First-principles data

formula  space group  system  method  remark  result
BeZnTeSe  No. 1  -  PBEsol  doubtful: it relaxed to a cell whose proportions differ from the given one's by over 8%  static dielectric constant 10
Sn4Se5S3  Cm  -  MACE-MPA-0 (machine-learned potential)  -  bulk modulus 34 GPa
MgZn2S2Se  No. 119  +0.75% shear strain between [110] and [001]  PET-MAD-S 1.6 (machine-learned potential)  -  energy relative to the unstrained cell 0.145 meV/atom; shear stress 0.279 GPa
inverse spinel dicadmium stannate  No. 74  -  PBEsol  -  lowest optical phonon at the zone centre (negative if imaginary) 57.96 cm⁻¹; mean lattice thermal conductivity at 300 K 8.236 W/(m K); mean lattice thermal conductivity at 300 K with a single isotope of each element 8.356 W/(m K)
Ti2W intermetallic  No. 139  +1.5% biaxial strain in the (001) plane  HISS  -  lowest optical phonon at the zone centre (negative if imaginary) 99.09 cm⁻¹
ordered In0.375Ga0.625Sb  No. 119  -  r2SCAN  -  formation energy -0.2 eV per atom
Ba2Hf3S8  C2/m  -  LDA  doubtful  hole mass (harmonic mean over directions) 1.314 m_e
KNa4Cl5  R-3m  -  DD-r2SCANH+SOC  -  calculated band gap 8.7 eV
CaPd2As3P  No. 44  -  PBEsol  -  formation energy -0.4 eV per atom
Ni4TeS3  Pm  -0.75% uniaxial strain along [100]  rVV10  -  volume 18 Å³ per atom
SrSiP  No. 129  -  HSE06  -  density of states within about 0.2 eV of the Fermi level 0.243 states/eV per atom
strontium gold bismuth oxide (Sr2AuBiO6)  No. 12  +0.8% biaxial strain in the (010) plane  r2SCAN  -  static dielectric constant 15
GaAlInB2N5  No. 8  -  r2SCAN+D3(BJ)  -  calculated band gap 2.3 eV
Au3In4  R-3m  -  MACE-MPA-0 (machine-learned potential)  -  bulk modulus 43 GPa
CuAgZnGeS4  No. 82  -  HSE06  doubtful: it includes the strain energy of another functional's geometry  formation energy -0.5 eV per atom
ordered SiSe0.5S1.5  No. 5  -  PET-OMAD-S (machine-learned potential)  -  transverse speed of sound in a polycrystal 2.567 km/s; elastic Debye temperature 298.2 K